DFT results

crystal, space group, functional, volume per atom [Å^3/atom]
Li2MnS4Sn, No. 7, DFT (r2SCAN), 22
ClEuO3Ti, No. 12, DFT (r2SCAN), 15